Compound, Space group, System, Functional, Lowest optical phonon frequency at Γ (imaginary shown as negative) [1/cm], Mean phonon thermal conductivity κph at a temperature of 300 K [W m⁻¹ K⁻¹], in-plane (⊥ c) lattice thermal conductivity at 300 K [W m⁻¹ K⁻¹], Directionally averaged lattice thermal conductivity at 300 K without isotope scattering [W m⁻¹ K⁻¹]
Ga2AlAs3, P3m1, at 1 GPa, r²SCAN, 62.86, 40.09, 43.56, 40.76